| Compound | Space group | measured | Theory | Result |
|---|---|---|---|---|
| Mn2CoGe | F-43m | - | MACE-MPA-0 (machine-learned potential) | volume per atom 11.9 Å^3/atom |
| ZnTe | F-43m | static permittivity 10.4 (cubic, 300 K) | r²SCAN+D3(BJ)-ATM | total (electronic + ionic) dielectric constant 10.3 |
| CaAg$_2$Sn$_3$ | P6/mmm | - | DFT-HSE06 | bulk elastic modulus 54 GPa |
| InPtPd$_2$ | P4/mmm | - | PET-OMAD-S (machine-learned potential) | c$_{44}$ 75.75 GPa; Poisson's ratio (Voigt–Reuss–Hill average) 0.357; longitudinal wave speed c$_L$ in a polycrystal 4.138 km/s; aggregate shear-wave velocity V$_S$ 1.954 km/s; Debye temperature from elastic constants 261.3 K |